Computed values

According to DFT-PBEsol, Zr₅GeSb₃ (P6₃/mcm, #193) (r2SCAN structure) has a Fermi velocity averaged over the Fermi surface of 3.64 ×10⁵ m/s. According to transition-state theory on rev-vdW-DF2//r2SCAN+rVV10, the reaction O-H* + MoOCl4 → O-MoOCl3* + HCl (first ligand exchange) on α-cristobalite SiO₂(101) with 4.9 single Si-OH groups per nm² (1.63 nm² cell) (remark: r2SCAN+rVV10 missed its lab check on barriers; the products lie above the transition state) has a log10 of the rate coefficient in s⁻¹ for crossing the barrier out of the adsorbed state at 300 °C of 9.4 and a log10 of the rate coefficient in s⁻¹ for crossing the barrier out of the adsorbed state at 400 °C of 9.9.